{"formula": "CNRu₂Ti₂", "sg": "I4̄m2", "xc": "DFT (PBEsol)", "ρ [g cm⁻³]": 7.844, "mean nearest-neighbour distance [Å]": 2.029, "a [Å]": 4.168, "unit-cell parameter c [Å]": 7.894, "mean distance d_avg of the 3 nearest atoms from the Ru site [Å]": 2.080}
{"formula": "CaPb₂Sb₂", "sg": "P3̄m1", "xc": "DFT (PBEsol)", "ρ [g cm⁻³]": 7.033, "mean nearest-neighbour distance [Å]": 3.186, "a [Å]": 5.280, "unit-cell parameter c [Å]": 6.827, "mean distance d_avg of the 4 nearest atoms from the Pb site [Å]": 3.144}